Calculated properties

* sodium nickel protactinium selenide NaNiPaSe₃ in #63: r²SCAN electron occupation of the 3d subshell per nickel atom 8.9, occupied Ni 3d band center relative to the valence band maximum -1.23 eV, electron occupation of the 6d subshell per protactinium atom 2.9, electron occupation of the 5f subshell per protactinium atom 1.7, occupied Pa 5f band center relative to the valence band maximum -1.63 eV, electron occupation of the 4p subshell per selenium atom 4.5
* C₁₃H₁₁BrO₂ in #4: r2SCAN+rVV10 shifted to the HSE06 gap calculated excess of the optical onset over the energy gap 0.12 eV, energy at which direct absorption first reaches 10 per micrometre 2.98 eV, α at 589 nm (direct transitions only) 0.00 per μm, η_max of an ideal 0.5 μm thick solar cell (direct transitions only) 3.3 %